First-principles data

crystal  space group  functional  remark  mixing energy relative to Nb2Pd4InGa and Nb2Pd4TlGa in the Pmmm structure [meV/atom]
Nb4Pd8TlInGa2  Fmmm  r2SCAN+SOC  doubtful: it includes the strain energy of another functional's geometry  1.154